Calculated properties

trigonal TiSn2NbSe8 [P3m1]
functional: BEEF-vdW
volume: 26.8 Å³ per atom

monoclinic AgInOS [P21/c]
functional: DFT-PBEsol
formation energy from the elements: -0.77 eV atom⁻¹